Simulation summary

| Compound | Case | Theory | Remark | Mean energy of the second-lowest majority-spin Ce f level in the conduction band (above the valence band edge) [eV] | Bottom of the second-lowest majority-spin Ce f level in the conduction band (above the valence band edge) [eV] | Top of the second-lowest majority-spin Ce f level in the conduction band (above the valence band edge) [eV] | Filling of the second-lowest majority-spin Ce f level in the conduction band [%] | Share on Ce of the second-lowest majority-spin Ce f level in the conduction band [%] |
|---|---|---|---|---|---|---|---|---|
| In2O3 (Ia-3) doped with cerium to 9.5×10²⁰ cm⁻³ (3.12% of the indium sites) | periodic supercell, dopant charge state q = 0, site next to 6 O, undoped r2SCAN cell parameters, site point group 2, SOC not included | TASK on r2SCAN geometries | not checked against measurements; another form is close in energy, and other methods may prefer it; dopant states pin the Fermi level, so the carrier count is an estimate | 4.33 | 4.17 | 4.58 | 0.0 | 93 |